{"formula": "LiScS2", "sg": "P-6m2", "xc": "PET-MAD-S 1.6 (machine-learned potential)", "formation energy [eV/atom]": -1.87}
{"formula": "CuAu-ordered Ga0.5In0.5Sb", "xc": "SevenNet-0 (machine-learned potential)", "formation energy [eV/atom]": -0.12}
{"formula": "Pb2SiGeC4", "sg": "P3m1", "case": "m/n superlattice, m = 1, n = 1", "xc": "r2SCAN", "remark": "doubtful: it includes the strain energy of another functional's geometry", "formation energy [eV/atom]": 0.88}
{"formula": "NiPtCoFe", "sg": "Pmmm", "xc": "PBE", "formation energy [eV/atom]": -0.15}
{"formula": "GaS", "case": "nanosheet", "xc": "PBE+D3(BJ)", "formation energy [eV/atom]": -0.68}
{"formula": "Zn2MgCdS4", "sg": "P3m1", "xc": "PBEsol", "formation energy [eV/atom]": -0.89}
{"formula": "Co2NiTiSi2", "sg": "Pmc21", "case": "m/n superlattice, m = 1, n = 1", "xc": "PET-OMat-S (machine-learned potential)", "formation energy [eV/atom]": -0.60}
{"formula": "Sn3HfSe4S4", "sg": "R-3m", "case": "m/n superlattice, m = 2, n = 2", "xc": "MACE-MPA-0 (machine-learned potential)", "formation energy [eV/atom]": -0.62}
{"formula": "Sn2NiFeTi2", "sg": "P-4m2", "case": "m/n superlattice, m = 1, n = 1", "xc": "PET-OMat-S (machine-learned potential)", "formation energy [eV/atom]": -0.32}
{"formula": "SnGeS2Se2", "sg": "P3m1", "case": "m/n superlattice, m = 1, n = 1", "xc": "PBE+D3(BJ)", "formation energy [eV/atom]": -0.32}
{"formula": "AlZnPS", "sg": "R3m", "xc": "PBEsol", "formation energy [eV/atom]": -0.70}
{"formula": "CrW2NbAsP", "sg": "P4mm", "case": "m/n superlattice, m = 1, n = 1", "xc": "r2SCAN", "remark": "doubtful: it includes the strain energy of another functional's geometry", "formation energy [eV/atom]": -0.11}
{"formula": "CsTaS3", "sg": "P63mc", "xc": "rSCAN", "remark": "doubtful: it includes the strain energy of another functional's geometry", "formation energy [eV/atom]": -1.37}
{"formula": "Pb4S2SeTe", "sg": "Pm", "xc": "TPSS", "remark": "doubtful: it includes the strain energy of another functional's geometry", "formation energy [eV/atom]": -0.46}
{"formula": "BaSrZn2N2F2", "sg": "P4mm", "case": "1 + 1 superlattice", "xc": "PET-MAD-S 1.6 (machine-learned potential)", "formation energy [eV/atom]": -1.77}
{"formula": "AlBSb2", "sg": "P-4m2", "xc": "PBE+D3(BJ)", "formation energy [eV/atom]": 0.32}
{"formula": "SnAu2Lu2Ge", "sg": "P3m1", "case": "m/n superlattice, m = 1, n = 1", "xc": "LDA", "formation energy [eV/atom]": -0.82}
{"formula": "Sn2Pb2Se2TeS", "sg": "P4/mmm", "case": "1 + 1 superlattice", "xc": "PBE", "formation energy [eV/atom]": -0.41}
{"formula": "NbTaSrLi2O7", "sg": "P4/mmm", "case": "m/n superlattice, m = 2, n = 2", "xc": "SevenNet-0 (machine-learned potential)", "formation energy [eV/atom]": -2.74}
{"formula": "MoNbSe4", "sg": "P-6m2", "xc": "optB88-vdW", "remark": "doubtful: it includes the strain energy of another functional's geometry", "formation energy [eV/atom]": -0.72}
{"formula": "TiSiGe2", "sg": "P-4m2", "xc": "r2SCAN", "remark": "doubtful: it includes the strain energy of another functional's geometry", "formation energy [eV/atom]": 0.32}
{"formula": "SnCsClI2", "sg": "Pmmm", "xc": "AM05", "formation energy [eV/atom]": -1.29}
{"formula": "ordered Sc0.5In0.5N", "sg": "P3m1", "case": "m/n superlattice, m = 4, n = 4", "xc": "PET-OMAD-S (machine-learned potential)", "formation energy [eV/atom]": -0.92}
{"formula": "PdPtGeSi", "sg": "Pm", "case": "1 + 1 superlattice", "xc": "PET-OMAD-S (machine-learned potential)", "formation energy [eV/atom]": -0.59}